At the rSCAN level, orthorhombic tantalum niobium germanide (Ta$_{2}$NbGe$_{6}$) (space group #21) shows a near-Fermi-level density of states (DOS, window half-width ≈ 0.2 eV) of 0.375 states/eV per atom.